First-principles data

Si: silicon with 3 As added and 4 Si removed, in charge state +1, structure a60a42 was studied in PBEsol, where its ΔE vs. initial structure equals -0.48 eV.